Computed values

underdense amorphous InGaZnO4 of density 5.53 g/cm³, Zn atom (bonded to 4 O; 4.00 Å from the defect) at an O vacancy (charge 0; the missing O was bonded to 2 In and 1 Ga; nearest metals Ga at 1.2 Å, In at 1.8 Å, In at 2.6 Å, Ga at 3.3 Å and Zn at 3.6 Å) / r²SCAN (remark: such values missed their lab check; a learned potential made the glass) / ⁶⁷Zn quadrupole coupling constant (C_Q): 35.4 MHz / quadrupolar asymmetry parameter η_Q: 0.80